First-principles data

compound  space group  theory  electronic DOS in a window of about ±0.2 eV centered on the Fermi energy [states/eV per atom]
CaScSb  P4/nmm  rev-vdW-DF2  1.063